First-principles data

B19 AuCd
functional: RPBE
remark: not checked against measurements
AFS (sum of spin-up and spin-down): 31.6 Å⁻²
⟨vF⟩: 14.2 ×10⁵ m/s
Fermi-level DOS per atom: 0.284 states/(eV atom)

YAl3N4 in Cm, substitutional zinc on the yttrium site, ordered alloy, at the chemical-potential limit that minimizes the defect formation energy, μ_Zn = 0 eV and μ_Y = -2.89 eV referenced to the elements
functional: r2SCAN with HSE06 band edges
remark: the host itself is unstable; the chemical potentials are unsure; not checked against measurements
energy of formation for net charge +1 with the electron chemical potential at the VBM: -0.90 eV
energy of formation for net charge 0 with the electron chemical potential at the VBM: -0.14 eV
energy of formation for net charge -1 with the electron chemical potential at the VBM: 1.25 eV
E_form (EF at midgap): -0.61 eV

Si in Fd-3m, La on an interstitial site at the Shockley partial with a 30° angle between Burgers vector and dislocation line, Burgers vector 1/6⟨112⟩, line along ⟨110⟩, glide plane (111), core structure: glide set, with its core atoms paired along the line, one defect per 15.4 Å of line
functional: r2SCAN
dNN(La) at the dislocation core, q = +1: 2.8 Å
net atomic charge of La at the dislocation core from Löwdin population analysis, charge state +1: 0.27 e
distance from the dislocation core center to the most stable site, q = +1: 0.9 Å
Voronoi excess volume, before segregation, of its most favourable core site at charge +1: 5.3 %

a free-standing (100) film of 8 cation layers cut from anatase (I41/amd) TiO2, 2×1 cell, with 2 × (O replaced by 2 F) on each face per 72 Å² cell
functional: r2SCAN+rVV10
remark: not checked against measurements; the k-mesh can miss a band edge
bulk-referenced electron affinity (average of the two surfaces): 6.13 eV